Simulation summary

DFT (PBEsol) gives InBiO4 (Cmcm) a formation energy of -1.0 eV per atom.
MACE-MPA-0 (machine-learned potential) gives orthorhombic CaAu₂ (Imma) a formation energy of -0.7 eV per atom.
r2SCAN meta-GGA predicts that orthorhombic AlInGaAsP₂ (C222₁) has a computed band gap of 1.7 eV.
DFT (PBEsol) predicts that monoclinic Cu₂Te₂S (C2/m) has a density of states within about 0.2 eV of the Fermi level of 0.456 states/eV per atom.
HSE06 hybrid DFT predicts that cubic MgAu₂Sn (Fm-3m) has a density of states within about 0.2 eV of the Fermi level of 0.299 states/eV per atom, a mean Fermi velocity of 10.98 10⁵ m/s, an elastic constant C11 of 79.93 GPa, an elastic constant C12 of 86.55 GPa and an elastic constant C44 of 7.72 GPa.
DD-r2SCANH predicts that rhombohedral BeMg₄SSe₄ (R3m) has a computed smallest direct gap of 4.515 eV.
HSE06 hybrid DFT gives AlB2-type ScZn₂ (remark: without LO-TO splitting) a highest zone-center phonon frequency of 217 cm⁻¹.
DFT-LDA predicts that hexagonal NbGe (P6₃/mmc) has a formation energy of -0.1 eV per atom.
WC predicts that tetragonal Mn₂Au₃Cu (P4/mmm) has a density of states within about 0.4 eV of the Fermi level of 0.500 states/eV per atom and a largest spin moment on one atom of 3.920 μB.
DFT (PBEsol) gives monoclinic BaSrO₈ (C2) a bulk modulus of 58 GPa.
HSE06 hybrid DFT predicts that Fr2CuAgS4 (Amm2) has a formation energy of -0.5 eV per atom.
PBEsol+DMFT predicts that rhombohedral TiAlO₃ (R-3) (+0.5% equibiaxial strain in (0001)) has a largest lasting moment of a d shell in the paramagnet of 0.648 μB, a largest instantaneous moment of a d shell of 1.359 μB and a mass enhancement of the quasiparticles of 2.254.
DFT (PBEsol) gives TaWN (P31m) (on the lattice of TaNbN) a resistivity from phonons at 300 K (in the basal plane) of 81.20 μΩ cm, a resistivity from phonons at 300 K (along c) of 48.27 μΩ cm, an electron-phonon coupling constant λ of 0.778 and an electrons' mean free path at 300 K of 2.562 nm.
r2SCAN+SOC gives rhombohedral TlAsTe₂ (R3m) (remark: doubtful: the gap is so narrow that the bands may be inverted) a mean electron effective mass of 0.18 electron masses.
r2SCAN meta-GGA gives AgNiP (P4/nmm) a resistivity times mean free path, ρλ (along c) of 11.24 10⁻¹⁶ Ω m².
HSE06 hybrid DFT predicts that orthorhombic Sr₂Ag₂Al (Immm) has a density of states within about 0.2 eV of the Fermi level of 0.451 states/eV per atom, a shear modulus (Hill average) of 16.35 GPa, a Young's modulus (Hill average) of 42.76 GPa, a Poisson's ratio (Hill average) of 0.308, a longitudinal speed of sound in a polycrystal of 3.440 km/s and a transverse speed of sound in a polycrystal of 1.812 km/s.